Simulation summary

With HSE06 ΔSCF on r2SCAN+rVV10 geometries, we obtain for an O atom (bonded to C and Si, and to Zn of the surface) of intact adsorbed Si(OEt)4 on bare a-InGaZnO4 (coverage 0.86 per nm²) (remark: not checked against measurements; one small patch, and a learned potential made the glass; at best metastable, as a reacted form is lower) a core-level O 1s binding-energy shift (relative to O bonded to C and Si in gaseous Si(OEt)4) of 0.75 eV.